Simulation summary

amorphous Nb2O5, reaction Nb-O + H2S → Nb-SH + H-O of one molecule with one Nb-O bond, at one 3.39 Å bond picked for a low transition state, with the attacked Nb bonded to 5 O, and the leaving O to 2 Nb at angles of 113° and 134° to the bond | r²SCAN+rVV10 (remark: this method missed its lab check on reaction energies; a learned potential made the glass; other bonds change too; the search is unsure in glasses with a metal; the attacked bond doesn't fully break; counted from a lower form of the glass) | free energy of reaction (each gas at 1 bar, 25 °C) 0.03 eV | free energy of reaction (each gas at 1 bar, 400 °C) 0.68 eV | free energy of reaction (each gas at 1 bar, 900 °C) 1.51 eV
PF3 adsorbate on the Si-terminated (011) surface of IrSi (axis setting b < a < c) precovered with 16.5 Si atoms per nm², 1.57 nm² cell | r²SCAN+rVV10//rev-vdW-DF2 (remark: the same calculation in rev-vdW-DF2 missed its lab check on clean surfaces; it binds differently on the clean surface) | change in adsorption energy from the clean surface (positive if weaker) 1.33 eV
ZnF2 surface with (101) orientation, reaction Zn(acac)* + F* + Hacac(g) → Zn(acac)2* + HF(g) at a top Zn atom (originally bonded to 5 F), 1.32 nm² cell | HSE06-D3(BJ)//r²SCAN+rVV10 (remark: not checked against measurements; a state may be metastable) | reaction energy of the ligand's uptake -0.14 eV
hydroxylated α-Al2O3(0001), with 15.3 bridging OH per nm², reaction O-H* + Sb(NMe2)3 → O-Sb(NMe2)2* + HNMe2 (first ligand exchange), 1.37 nm² cell | r²SCAN+rVV10 | zero-point correction to the activation barrier (from the adsorbed state) -0.02 eV | zero-point correction to the transition-state energy (relative to the separated reactants) -0.02 eV | zero-point correction to the adsorption energy before reaction 0.00 eV | zero-point correction to the reaction energy (from the separated reactants to the separated products) -0.02 eV
InAl3As4 (P-43m, cubic), Sr(In) center, an ordered alloy | DD-RSH-CAM (remark: this method missed its lab check on levels) | zero phonon line (electron capture at charge 0) 1.67 eV | relaxation energy (electron capture at charge 0) 0.20 eV | mean phonon energy (electron capture at charge 0) 27 meV | classical barrier to nonradiative capture (electron capture at charge 0) 2.65 eV | emission peak if radiative (electron capture at charge 0) 1.46 eV | emission width at 300 K (electron capture at charge 0) 0.25 eV
C (Fd-3m), Re on C's site, net spin 1 μB at charge 0 and 0 μB at charge -1 | DD-r²SCAN (remark: such values missed their lab check) | vertical emission energy if radiative (electron capture at charge 0) 2.19 eV | vertical photoionization energy (electron release from charge -1) 2.25 eV | vertical emission energy if radiative (hole capture at charge -1) 3.34 eV | vertical photoionization energy (hole release from charge 0) 3.40 eV
one chlorine atom on suspended monolayer 1H-MoS2 with a single top-side sulfur vacancy, where it lands from below | r²SCAN+rVV10 | size of the largest atomic moment that opposes the main one (in its PAW sphere) 0.15 μB | size of the largest atomic moment (in its PAW sphere) 0.53 μB
amorphous ternary oxide containing gallium and zinc in a mole ratio of 1 to 2, O atom (bonded to 4 Zn; 3.19 Å from the defect) at an O vacancy (charge 0; the missing O was bonded to 1 Ga and 2 Zn; nearest metals Zn at 1.3 Å, Ga at 1.6 Å, Zn at 2.2 Å, Zn at 3.4 Å and Ga at 3.4 Å) | r²SCAN (remark: such values missed their lab check; a learned potential made the glass) | quadrupole coupling C_Q of ¹⁷O 2.01 MHz | field-gradient asymmetry η 0.76
diamond cubic Si (Fd-3m), As on Si's site next to interstitial Si, net spin 1 μB at charge +2 and 0 μB at charge +1, in a metastable form at charge +1 | HSE06 (remark: one charge is never the lowest (negative U); it has rearranged away from the named sites; the pair isn't bound at some charges; such barriers missed their lab check, and real ones can be far lower) | Marcus capture barrier (electron capture at charge +2) 0.26 eV | Marcus capture barrier (hole capture at charge +1) 0.02 eV
SiH3CH3 on Cp-covered CoSi(100) (mixed Co/Si termination, initially 1.9 Cp ligands per nm²), 1.56 nm² cell | r²SCAN+rVV10//rev-vdW-DF2 (remark: the same calculation in rev-vdW-DF2 missed its lab check on clean surfaces; it may split as it lands; the slab's lower magnetic state isn't used; the clean surface's cell may differ in width) | change in adsorption energy from the clean surface (positive if weaker) 0.05 eV
NH3-aided aqueous reaction of water with the SiO2 model cluster Si(OSiH3)3-OH that breaks the Si–O bond, 3 further explicit waters, etchant at 1 mol/L, associative path | LC-ωPBE-D3(BJ)/SMD//B3LYP-D4 (remark: this method missed its lab check) | Gibbs energy barrier at 25 °C (largest rise from the reactants or any minimum reached first) 63.2 kJ/mol | log10 of the Eyring rate per bond in s⁻¹ (25 °C, 1 mol/L of etchant) 1.7
bilayer heterojunction with a GaS top layer and a polar CuGaP2Se6 bottom layer, √3×√3 on 1×1 cells, rotated by 30°, the polar layer strained to fit, the polar layer's dipole away from GaS, which lies on its side without the Cu | HSE06 on r²SCAN+rVV10 geometries (remark: not checked against measurements) | valence band offset (GaS's edge minus the polar layer's) -0.529 eV | valence band edge of GaS relative to the vacuum below the polar layer -6.325 eV